Simulation summary

La2Pd3AgP4 (C222), Au substituting for Pd (4-fold site), 1 in 9; optB86b-vdW (remark: doubtful: it includes the strain energy of another functional's geometry); substitution energy: 0.77 eV
Y5Bi4Se (I4/m), (100) surface, 4.8 Å film; PBEsol; density of states within about 0.2 eV of the Fermi level: 0.572 states/eV per atom